PBEsol on HSE06 geometries run on hexagonal lanthanum(III) oxide in P3̄m1, #164, oxygen divacancy, charge +1, spin 1/2, on the O site with 6 La at a mean 2.73 Å and the O site with 4 La at a mean 2.39 Å, about Cs symmetry, nucleus: La with 6 O at 2.35 to 2.71 Å, with the most spin (remark: hardly checked against measurements for such a metal; the orbital term is left out, and may be large; the isotropic part lacks core polarization) finished: ¹³⁹La isotropic hyperfine coupling constant = 193 MHz, anisotropic ¹³⁹La hyperfine coupling constant b (A∥ = a + 2b) = 22.1 MHz